Calculated properties

crystal, case, theory, remark, "log10 of the rate constant of crossing the barrier in s⁻¹ (from the adsorbed state, 25 °C)", "log10 of the rate constant of crossing the barrier in s⁻¹ (from the adsorbed state, 250 °C)", "log10 of the rate constant of crossing the barrier in s⁻¹ (from the adsorbed state, 600 °C)"
α-cristobalite SiO2(101) with a surface NH2 density of 4.9 nm⁻², "etch step (*O)3SiF + HF(g) + HF(g) → (*O)2SiF2 + *OH + HF(g) (HF breaking the Si-O back bond, with a second HF as the proton's relay), 1.63 nm² supercell", transition-state theory on rev-vdW-DF2//r2SCAN+rVV10, "r2SCAN+rVV10 missed its lab check on barriers; the products lie above the transition state; the surface is metastable, as it has a lower form", -10.5, -0.9, 4.1